| formula | symmetry | system | functional | remark | formation energy [eV] |
|---|---|---|---|---|---|
| ordered In0.75Al0.25As0.25Sb0.75 | #156 | As_Sb^{0} (site 1 of 3), pure-element reservoirs, 32-atom supercell | TM | doubtful: it includes the strain energy of another functional's geometry | -0.2 |